{"formula": "tetragonal Ti3Co2", "sg": "P4/mmm", "xc": "DFT (r2SCAN)", "imaginary part of the interband dielectric function at 0.5 eV": 63, "imaginary part of the interband dielectric function at 0.75 eV": 39, "imaginary part of the interband dielectric function at 1 eV": 25, "imaginary part of the interband dielectric function at 1.25 eV": 21, "imaginary part of the interband dielectric function at 1.5 eV": 21, "imaginary part of the interband dielectric function at 2 eV": 19}